* manganese mononitride [No. 139], O_N, 1 in 16: r²SCAN electronic density of states near the Fermi level (within about 0.4 eV) 0.307 states/eV per atom, spin polarisation near the Fermi level -1.09 %, maximum spin magnetic moment on a single atom 3.578 Bohr magnetons
* C1 Hf2 N3 Zr2 [No. 156], Sn_Zr (next to 6 N), 1 in 8: PBEsol electronic density of states near the Fermi level (within about 0.4 eV) 0.289 states/eV per atom
* Sc4RuAg [P4/mmm], Pt substituting for Ru, 1 in 4: PBEsol electronic density of states near the Fermi level (within about 0.4 eV) 1.298 states/eV per atom
* C1 Ge5 Sn2 [No. 6]: N12 electronic density of states near the Fermi level (within about 0.4 eV) 0.183 states/eV per atom